Simulation summary

Sn6SiO8 (space group P63mc) by r²SCAN → percent change in lattice parameter a per 1% change in volume 0.34, percentage change in lattice constant c for a volume change of 1% 0.31
Ba3V2O3S4 (space group P63) by r²SCAN → percent change in lattice parameter a per 1% change in volume 0.34, percentage change in lattice constant c for a volume change of 1% 0.31
BaSrSnO4 (space group Cmcm) by r²SCAN → percent change in lattice parameter a per 1% change in volume 0.35, Δb/b (%) per 1% ΔV/V 0.29, percentage change in lattice constant c for a volume change of 1% 0.35
petedunnite (CaZnSi2O6) (space group C2/c) by r²SCAN → percent change in lattice parameter a per 1% change in volume 0.34, Δb/b (%) per 1% ΔV/V 0.43, percentage change in lattice constant c for a volume change of 1% 0.34